Simulation summary

BaSc2In2O (P4/mmm) was studied in r2SCAN meta-GGA, where its E_surf for the lowest-energy termination of the most easily formed face equals 0.14 J m-2 and its work function of the most stable termination of the lowest-energy surface equals 1.74 eV.
Ta5Ni13Pd2 (I4/mmm) was studied in r2SCAN meta-GGA, where its E_surf for the lowest-energy termination of the most easily formed face equals 1.80 J m-2 and its work function of the most stable termination of the lowest-energy surface equals 4.41 eV.